First-principles data

[LDA] Cs2IrOCl5 (001) surface [Cmcm, #63], t_film = 17.3 Å: ionisation energy = 5.98 eV
[GAM] SnZnS2, In(Zn) center in a sheet, sublattice concentration 1/8 (remark: doubtful): ionisation energy = 4.84 eV
[HSE06] NaCuF3 [Pnma], (001) surface, 8.1 Å film: ionisation energy = 8.01 eV
[r²SCAN] B2NP (110) surface [Pmc2_1, #26], t_film = 7.5 Å: ionisation energy = 5.41 eV
[HSE06] ScIn3S6 [P21/m], (010) surface, 5.7 Å film: ionisation energy = 6.92 eV
[PBEsol] double perovskite MgNd2TiO6 (010) surface, t_film = 5.6 Å: ionisation energy = 3.83 eV
[r²SCAN] RbLi2SbBr6 [R-3], (11-20) surface, 10.3 Å film: ionisation energy = 6.68 eV
[r2SCAN+rVV10] InGaPSb (100) surface [Pmm2, #25], t_film = 10.5 Å: ionisation energy = 4.63 eV
[LDA] ScSe2 [P-1, #2], ultrathin sheet, 3-layer-thick film: ionisation energy = 6.22 eV
[optB86b-vdW] Hf2PtSe3Te3, ultrathin sheet: ionisation energy = 5.01 eV
[TASK] yttrium tantalate (110) surface [Pmn2_1, #31], t_film = 9.7 Å (remark: doubtful: the cells may differ in a second way, such as a distortion that only some of them made, so their differences needn't come from the stated change): ionisation energy = 5.78 eV
[HISS] yttrium(III) telluride (001) surface [Fddd, #70], t_film = 19.3 Å: ionisation energy = 5.60 eV